{"compound": "InCuCdMgSe4", "space_group": "Cm", "method": "SG4", "formation energy [eV/atom]": -0.6}
{"compound": "Al3Ni2", "space_group": "I4/mmm", "method": "mBEEF", "density of states within about 0.4 eV of the Fermi level [states/eV per atom]": 0.255}
{"compound": "IrRu3", "space_group": "Pmm2", "method": "DFT-HSE06", "calculated band gap [eV]": 0.0}
{"compound": "In2CCl2", "space_group": "P-3m1", "method": "DFT-PBEsol", "density of states within about 0.2 eV of the Fermi level [states/eV per atom]": 0.072, "shear modulus (Hill average) [GPa]": 12.86, "Young's modulus (Hill average) [GPa]": 32.08, "elastic constant C11 [GPa]": 127.4, "elastic constant C12 [GPa]": 37.24, "elastic constant C13 [GPa]": 1.29}
{"compound": "Ba4SSe3", "space_group": "R-3m", "method": "DFT-r2SCAN", "volume [Å³/atom]": 36}
{"compound": "Ti3Mo5", "space_group": "Amm2", "method": "DFT-HSE06", "formation energy [eV/atom]": -0.1}
{"compound": "SrH2PbO2BrCl", "space_group": "Cm", "method": "DFT-PBEsol", "static dielectric constant": 14}
{"compound": "K2PBr5", "space_group": "I4mm", "method": "DFT-HSE06", "remark": "doubtful", "hole mass (harmonic mean over directions) [m_e]": 1.659}